[HISS + one-dimensional multiphonon theory with HSE06 coupling] zinc-blende CdTe (F-43m), Tc incorporated on the Cd sublattice, M_tot = 4 μ_B at q = +1, M_tot = 5 μ_B at q = 0 (remark: the spin is unsure; from an extrapolated curve; such values missed their lab check badly, and real capture can be far faster): direct nonradiative multiphonon hole capture cross section at T = 300 K, initial charge state 0 = 9.7e-15 cm²
[HISS + one-dimensional multiphonon theory with HSE06 coupling] anatase TiO2 (I4_1/amd), Ge incorporated on the Ti sublattice, M_tot = 1 μ_B at q = +1, M_tot = 0 μ_B at q = 0 (remark: the host also self-traps holes; from an extrapolated curve; such values missed their lab check badly, and real capture can be far faster): direct nonradiative multiphonon hole capture cross section at T = 300 K, initial charge state 0 = 1e-14 cm²
[HISS + one-dimensional multiphonon theory with HSE06 coupling] InGaZnO4 (P2/m), complex formed by a vacancy on the Zn sublattice and Al incorporated on the Zn sublattice, ordered cations, spin moment of 1 μB in the 0 charge state and 0 μB in the -1 charge state (remark: one charge is never the lowest (negative U); the carrier changes its orbital on the way; such values missed their lab check badly, and real capture can be far faster): electron-capture cross section of the 0 charge state at 300 K, direct multiphonon process = 1.2e-18 cm²
[DD-r2SCAN + one-dimensional multiphonon theory with HSE06 coupling] ZB GaAs, complex formed by a vacancy on the As sublattice and B incorporated on the Ga sublattice, μ_tot(q = +1) = 0 μB, μ_tot(q = 0) = 1 μB, q = 0 in a metastable atomic configuration (remark: other routes probably dominate; such values missed their lab check badly, and real capture can be far faster): electron-capture cross section of the +1 charge state at 300 K, direct multiphonon process = 1.8e-16 cm²
[HSE06 + one-dimensional multiphonon theory] alpha-Al2O3 (R-3c), C on Al's site, net spin 0 μB at charge +1 and 1 μB at charge 0 (remark: other routes probably dominate; such values missed their lab check badly, and real capture can be far faster): electron-capture cross section of the +1 charge state at 300 K, direct multiphonon process = 8.8e-17 cm², electron-capture cross section of the +1 charge state at 150 K, direct multiphonon process = 1.4e-16 cm², electron-capture cross section of the +1 charge state at 450 K, direct multiphonon process = 1e-16 cm², nonradiative electron capture coefficient at 300 K, direct multiphonon emission, for a center initially in charge state +1 = 1.7e-09 cm³/s, apparent activation energy for thermally activated electron capture, from σn(T) near 300 K, capture at charge +1 = 0.00 eV
[HSE06 + one-dimensional multiphonon theory] HfZrO4 (Pc), complex formed by the H interstitial and W incorporated on the Hf sublattice, M_tot = 0 μ_B at q = +3, M_tot = 1 μ_B at q = +2 (remark: the pair isn't bound at some charges; other routes probably dominate; such values missed their lab check badly, and real capture can be far faster): electron-capture cross section of the +3 charge state at 300 K, direct multiphonon process = 5.1e-22 cm², electron-capture cross section of the +3 charge state at 150 K, direct multiphonon process = 1.3e-22 cm², electron-capture cross section of the +3 charge state at 450 K, direct multiphonon process = 3.5e-21 cm², nonradiative electron capture coefficient at 300 K, direct multiphonon emission, for a center initially in charge state +3 = 4.4e-15 cm³/s, apparent activation energy for thermally activated electron capture, from σn(T) near 300 K, capture at charge +3 = 0.10 eV
[DD-r2SCAN + one-dimensional multiphonon theory with HSE06 coupling] h-BN (P63/mmc), Al on B's site, net spin 0 μB at charge 0 and 1 μB at charge -1 (remark: one charge is never the lowest (negative U); one vibration describes it poorly; from an extrapolated curve; such values missed their lab check badly, and real capture can be far faster): electron-capture cross section of the 0 charge state at 300 K, direct multiphonon process = 1.1e-14 cm²
[HSE06 + one-dimensional multiphonon theory] diamond-cubic Ge (Fd-3m), As on Ge's site next to a vacancy of Ge, net spin 1 μB at charge -2 and 0 μB at charge -3 (remark: less sure for a partly filled level; other routes probably dominate; such values missed their lab check badly, and real capture can be far faster): electron-capture cross section of the -2 charge state at 300 K, direct multiphonon process = 1.1e-17 cm², electron-capture cross section of the -2 charge state at 150 K, direct multiphonon process = 8.4e-19 cm², electron-capture cross section of the -2 charge state at 450 K, direct multiphonon process = 3e-17 cm², nonradiative electron capture coefficient at 300 K, direct multiphonon emission, for a center initially in charge state -2 = 2.8e-10 cm³/s, apparent activation energy for thermally activated electron capture, from σn(T) near 300 K, capture at charge -2 = 0.08 eV
[DD-r2SCAN + one-dimensional multiphonon theory with HSE06 coupling] quartz-type GeO2, N incorporated on the O sublattice, M_tot = 2 μ_B at q = +1, M_tot = 1 μ_B at q = 0 (remark: the same atoms are lower as another defect; from an extrapolated curve; such values missed their lab check badly, and real capture can be far faster): direct nonradiative multiphonon hole capture cross section at T = 300 K, initial charge state 0 = 6.9e-18 cm²
[r2SCAN + one-dimensional multiphonon theory with HSE06 coupling] monoclinic HfO2, complex formed by a vacancy on the O sublattice and Ca incorporated on the Hf sublattice, at the O site with 3 Hf neighbors (average distance 2.08 Å), spin moment 0 μB in the 0 charge state and 1 μB in the -1 charge state, with the -1 charge state in a metastable structure (remark: such values missed their lab check badly, and real capture can be far faster): electron-capture cross section of the 0 charge state at 300 K, direct multiphonon process = 7.3e-15 cm²
[DD-r2SCAN + one-dimensional multiphonon theory with HSE06 coupling] sinoite (Si2N2O), Co incorporated on the Si sublattice, M_tot = 5 μ_B at q = 0, M_tot = 4 μ_B at q = -1 (remark: from an extrapolated curve; other routes probably dominate; such values missed their lab check badly, and real capture can be far faster): direct nonradiative multiphonon hole capture cross section at T = 300 K, initial charge state -1 = 3.8e-18 cm²
[DD-r2SCAN + one-dimensional multiphonon theory with HSE06 coupling] wurtzite GaN (P63mc), Cd on Ga's site next to Zn on Ga's site, net spin 2 μB at charge 0 and 1 μB at charge -1 (remark: from an extrapolated curve; near or past the s-wave limit, so it only shows fast capture; such values missed their lab check badly, and real capture can be far faster): direct nonradiative multiphonon hole capture cross section at T = 300 K, initial charge state -1 = 5.4e-14 cm²
[HISS + one-dimensional multiphonon theory with HSE06 coupling] bixbyite In2O3 (Ia-3), As incorporated on the O sublattice, μ_tot(q = +5) = 0 μB, μ_tot(q = +4) = 1 μB, q = +5 in a metastable atomic configuration (remark: it has rearranged away from the named sites; one charge is never the lowest (negative U); an unsure charge correction; one vibration describes it poorly; from an extrapolated curve; other routes probably dominate; such values missed their lab check badly, and real capture can be far faster): electron-capture cross section of the +5 charge state at 300 K, direct multiphonon process = 8.1e-23 cm²
[DD-r2SCAN + one-dimensional multiphonon theory with HSE06 coupling] Cu2O (Pn-3m), vacancy on the Cu sublattice, μ_tot(q = 0) = 1 μB, μ_tot(q = -1) = 0 μB, q = 0 in a metastable atomic configuration (remark: from an extrapolated curve; other routes probably dominate; such values missed their lab check badly, and real capture can be far faster): direct nonradiative multiphonon hole capture cross section at T = 300 K, initial charge state -1 = 2.8e-17 cm²
[DD-r2SCAN + one-dimensional multiphonon theory with HSE06 coupling] hafnon (HfSiO4), Sc incorporated on the Hf sublattice, M_tot = 2 μ_B at q = +1, M_tot = 1 μ_B at q = 0 (remark: the same atoms are lower as another defect; a real capture probably passes through an excited state; from an extrapolated curve; near or past the s-wave limit, so it only shows fast capture; such values missed their lab check badly, and real capture can be far faster): direct nonradiative multiphonon hole capture cross section at T = 300 K, initial charge state 0 = 6.1e-14 cm²
[r2SCAN + one-dimensional multiphonon theory with HSE06 coupling] wurtzite AlN (P6_3mc), complex formed by the H interstitial and B incorporated on the Al sublattice, M_tot = 0 μ_B at q = +1, M_tot = 1 μ_B at q = 0 (remark: one charge is never the lowest (negative U); other routes probably dominate; such values missed their lab check badly, and real capture can be far faster): electron-capture cross section of the +1 charge state at 300 K, direct multiphonon process = 4.6e-15 cm², direct nonradiative multiphonon hole capture cross section at T = 300 K, initial charge state 0 = 5.5e-23 cm²
[HISS + one-dimensional multiphonon theory with HSE06 coupling] tetragonal SrTiO3, Os incorporated on the Ti sublattice, M_tot = 3 μ_B at q = +1, M_tot = 2 μ_B at q = 0 (remark: depends on the cell's size; may include a distortion of the host itself; other routes probably dominate; such values missed their lab check badly, and real capture can be far faster): direct nonradiative multiphonon hole capture cross section at T = 300 K, initial charge state 0 = 3e-24 cm²
[r2SCAN + one-dimensional multiphonon theory with HSE06 coupling] wurtzite BeO, vacancy on the O sublattice, M_tot = 1 μ_B at q = +1, M_tot = 0 μ_B at q = 0 (remark: such values missed their lab check badly, and real capture can be far faster): direct nonradiative multiphonon hole capture cross section at T = 300 K, initial charge state 0 = 4.3e-19 cm²
[DD-r2SCAN + one-dimensional multiphonon theory with HSE06 coupling] monoclinic Ga2O3, K incorporated on the Ga sublattice, at the Ga site with 4 O neighbors (average distance 1.84 Å), spin moment 4 μB in the +2 charge state and 3 μB in the +1 charge state, with the +1 charge state in a metastable structure (remark: the same atoms are lower as another defect; the spin is unsure; the host also self-traps holes; other routes probably dominate; the repulsion is overstated; such values missed their lab check badly, and real capture can be far faster): direct nonradiative multiphonon hole capture cross section at T = 300 K, initial charge state +1 = 3.6e-22 cm²
[r2SCAN + one-dimensional multiphonon theory with HSE06 coupling] zinc-blende InP, Ti incorporated on the In sublattice, M_tot = 0 μ_B at q = +1, M_tot = 1 μ_B at q = 0 (remark: depends on where the coupling is taken; such values missed their lab check badly, and real capture can be far faster): direct nonradiative multiphonon hole capture cross section at T = 300 K, initial charge state 0 = 7.6e-24 cm²
[r2SCAN + one-dimensional multiphonon theory with HSE06 coupling] C (Fd-3m), Be on C's site next to O on C's site, net spin 1 μB at charge +1 and 0 μB at charge 0 (remark: such values missed their lab check badly, and real capture can be far faster): direct nonradiative multiphonon hole capture cross section at T = 300 K, initial charge state 0 = 2.6e-14 cm²
[HSE06 + one-dimensional multiphonon theory] diamond cubic Si, complex formed by a substitutional Pt dopant and a substitutional N dopant, M_tot = 0 μ_B at q = +1, M_tot = 1 μ_B at q = 0 (remark: one charge is never the lowest (negative U); from an extrapolated curve; other routes probably dominate; such values missed their lab check badly, and real capture can be far faster): electron-capture cross section of the +1 charge state at 300 K, direct multiphonon process = 1.1e-20 cm², electron-capture cross section of the +1 charge state at 150 K, direct multiphonon process = 1.6e-22 cm², electron-capture cross section of the +1 charge state at 450 K, direct multiphonon process = 1.8e-19 cm², nonradiative electron capture coefficient at 300 K, direct multiphonon emission, for a center initially in charge state +1 = 2.3e-13 cm³/s, apparent activation energy for thermally activated electron capture, from σn(T) near 300 K, capture at charge +1 = 0.18 eV
[HISS + one-dimensional multiphonon theory with HSE06 coupling] 4H-SiC, complex formed by the H interstitial and Ge incorporated on the Si sublattice, at the k site of the Si sublattice, magnetization 0 μB (charge state +1) and 1 μB (charge state 0), metastable geometry in charge state +1 (remark: one charge is never the lowest (negative U); one vibration describes it poorly; from an extrapolated curve; other routes probably dominate; such values missed their lab check badly, and real capture can be far faster): electron-capture cross section of the +1 charge state at 300 K, direct multiphonon process = 3.1e-16 cm²
[HSE06 + one-dimensional multiphonon theory] B4 ZnO, complex formed by a vacancy on the Zn sublattice and N incorporated on the O sublattice, μ_tot(q = 0) = 1 μB, μ_tot(q = -1) = 2 μB, q = 0 in a metastable atomic configuration (remark: one charge is never the lowest (negative U); may be a broken-symmetry spin state; from an extrapolated curve; near or past the s-wave limit, so it only shows fast capture; such values missed their lab check badly, and real capture can be far faster): direct nonradiative multiphonon hole capture cross section at T = 300 K, initial charge state -1 = 7.6e-13 cm², direct nonradiative multiphonon hole capture cross section at T = 150 K, initial charge state -1 = 1.4e-12 cm², direct nonradiative multiphonon hole capture cross section at T = 450 K, initial charge state -1 = 5.4e-13 cm², nonradiative hole capture coefficient at 300 K, direct multiphonon emission, for a centre initially in charge state -1 = 6.8e-06 cm³/s, Ea of the hole-capture cross-section σp(T) around 300 K (initial charge state q = -1) = -0.02 eV